{"compound": "Bi2(SeO3)2(SeO4)", "space_group": "C2/c", "system": "(100) surface, ending in O over O and Bi", "method": "r2SCAN", "E_surf [J m⁻²]": 0.39}
{"compound": "La₃InO₆(110) surface", "space_group": "Cmc2₁, #36", "system": "terminated by O over La", "method": "r2SCAN", "E_surf [J m⁻²]": 0.80}
{"compound": "HfO₂(110) surface", "space_group": "Pca2₁, #29", "system": "terminated by 2 O over O", "method": "r2SCAN", "E_surf [J m⁻²]": 1.80}
{"compound": "LaRhGe₂(131) surface", "space_group": "Cmcm, #63", "system": "terminated by Rh over Ge", "method": "r2SCAN", "E_surf [J m⁻²]": 1.06}
{"compound": "PbSnTe₂(100) surface", "space_group": "P4/mmm, #123", "system": "terminated by a half layer of SnTe over PbTe", "method": "r²SCAN+rVV10", "E_surf [J m⁻²]": 0.42}
{"compound": "YTi₂O₅(021) surface", "space_group": "Pmmn, #59", "system": "terminated by O (out of TiO) over O, Ti (out of TiO) and O", "method": "r2SCAN", "E_surf [J m⁻²]": 1.10}
{"compound": "L21 TbAg₂In(110) surface", "system": "terminated by TbAg₂In over TbAg₂In", "method": "r2SCAN", "E_surf [J m⁻²]": 1.17}
{"compound": "Y₃NbO₇(102) surface", "space_group": "P1̄, #2", "system": "terminated by O over O and O", "method": "r2SCAN", "E_surf [J m⁻²]": 0.89}
{"compound": "ordered ZnGe₀.₅Si₀.₅N₂(101̄) surface", "space_group": "P2₁, #4", "system": "terminated by N (out of ZnN) over Zn (out of ZnN) and Zn", "method": "r2SCAN", "E_surf [J m⁻²]": 2.68}
{"compound": "Fe₄O(PO₄)₂(100) surface", "space_group": "P2₁/c, #14", "system": "terminated by Fe over O, O, FeO₂, FeO₂P, P, O and FeO", "method": "r²SCAN+U", "E_surf [J m⁻²]": 0.61}
{"compound": "GeS₂(001) surface", "space_group": "P4₂/nmc, #137", "system": "terminated by S over Ge", "method": "r²SCAN+rVV10", "E_surf [J m⁻²]": 0.16}
{"compound": "β-OsP₄(221̄) surface", "space_group": "P1̄, #2", "system": "terminated by 2 P over Os₃P₈", "method": "r2SCAN", "E_surf [J m⁻²]": 1.80}
{"compound": "K4Ge(P2S6)2", "space_group": "C2/c", "system": "(110) surface, ending in S over K and 2 S", "method": "r²SCAN+rVV10", "E_surf [J m⁻²]": 0.18}
{"compound": "YbCu₄Cd(100) surface", "space_group": "F4̄3m, #216", "system": "terminated by a half layer of Cd over 2 Cu", "method": "r2SCAN", "E_surf [J m⁻²]": 1.43}
{"compound": "C₂H₁₆N₄O₁₈P₂U₂(011̄) surface", "space_group": "P1̄, #2", "system": "terminated by O over OHN", "method": "r²SCAN+rVV10", "E_surf [J m⁻²]": 0.17}
{"compound": "Hg4TeS3", "space_group": "Pmn21", "system": "(010) surface, ending in Hg over Te", "method": "r²SCAN+rVV10", "E_surf [J m⁻²]": 0.27}
{"compound": "SrRhPdBi₂(100) surface", "space_group": "P2₁/m, #11", "system": "terminated by Bi over SrPdBi", "method": "r²SCAN+rVV10", "E_surf [J m⁻²]": 0.81}
{"compound": "ThCr2Si2-type BaRu₂As₂(101) surface", "system": "terminated by a half layer of Ba over Ru", "method": "r2SCAN", "E_surf [J m⁻²]": 1.39}
{"compound": "SrCuO2(O2)", "space_group": "P-1", "system": "(001) surface, ending in O over O and SrO", "method": "r2SCAN", "E_surf [J m⁻²]": 0.39}
{"compound": "Ca₃Ti₂O₇(100) surface", "space_group": "I4/mmm, #139", "system": "terminated by Ca₃Ti₂O₇ over Ca₃Ti₂O₇", "method": "r2SCAN", "E_surf [J m⁻²]": 1.07}
{"compound": "body-centered cubic Au(211) surface", "system": "terminated by Au over Au", "method": "r2SCAN", "E_surf [J m⁻²]": 0.87, "experimental value": "Au (fcc, Fm-3m): mean surface energy 1.4 J/m²"}
{"compound": "Sr₂V₂O₇(111̄) surface", "space_group": "C2/m, #12", "system": "terminated by 2 O over V", "method": "r2SCAN", "E_surf [J m⁻²]": 0.66}
{"compound": "AgTi₄(PO₄)₆(001) surface", "space_group": "P1̄, #2", "system": "terminated by Ti (out of TiO₂) over 2 O (out of TiO₂) and O", "method": "r2SCAN", "E_surf [J m⁻²]": 0.76}
{"compound": "BaCoOS(100) surface", "space_group": "Cmcm, #63", "system": "terminated by BaCoOS over BaCoOS", "method": "r2SCAN", "E_surf [J m⁻²]": 0.76}
{"compound": "Sr₂Mn₂O₅(110) surface", "space_group": "Pbam, #55", "system": "terminated by MnO over Sr", "method": "r²SCAN+U", "E_surf [J m⁻²]": 1.27}
{"compound": "CdAlSbS(112̄0) surface", "space_group": "R3m, #160", "system": "terminated by CdAlSbS over CdAlSbS", "method": "r²SCAN+rVV10", "E_surf [J m⁻²]": 0.58}
{"compound": "Rb₂AgNbS₄(010) surface", "space_group": "Fddd, #70", "system": "terminated by 2 S over Rb₂AgNb", "method": "r²SCAN+rVV10", "E_surf [J m⁻²]": 0.34}
{"compound": "TaCo2B", "space_group": "P21/c", "system": "(010) surface, ending in 2 Co over TaB", "method": "r2SCAN", "E_surf [J m⁻²]": 3.43}
{"compound": "Fe₃Al₈(001) surface", "space_group": "C2/c, #15", "system": "terminated by Al over Fe, Al and Al", "method": "r2SCAN", "E_surf [J m⁻²]": 1.72}
{"compound": "Ca3Pd2P4", "space_group": "C2/m", "system": "(010) surface, ending in Ca3Pd2P4 over Ca3Pd2P4", "method": "r2SCAN", "E_surf [J m⁻²]": 1.01}
{"compound": "NbV₂B₄(011) surface", "space_group": "Immm, #71", "system": "terminated by B over B and V", "method": "r2SCAN", "E_surf [J m⁻²]": 3.83}
{"compound": "SrNi₂Si₂(001) surface", "space_group": "Cmcm, #63", "system": "terminated by a half layer of Sr over Si", "method": "r2SCAN", "E_surf [J m⁻²]": 1.00}